Computed values

Within r²SCAN, Co81Sc12B7 metallic glass (at.%) (remark: a learned potential made the glass) is found to have a phonon heat capacity C_v(100 K) in the harmonic approximation of 0.247 kJ/(kg K), a phonon heat capacity C_v(150 K) in the harmonic approximation of 0.333 kJ/(kg K), a phonon heat capacity C_v(200 K) in the harmonic approximation of 0.379 kJ/(kg K), a phonon heat capacity C_v(250 K) in the harmonic approximation of 0.405 kJ/(kg K), a phonon heat capacity C_v(300 K) in the harmonic approximation of 0.421 kJ/(kg K) and a phonon heat capacity C_v(400 K) in the harmonic approximation of 0.438 kJ/(kg K).
amorphous Ta50Al50 was studied in r²SCAN (remark: a learned potential made the glass; some cells are partly ordered; this method failed its lab check), where its thermal conductivity at 600 K equals 7.69 W/(m K).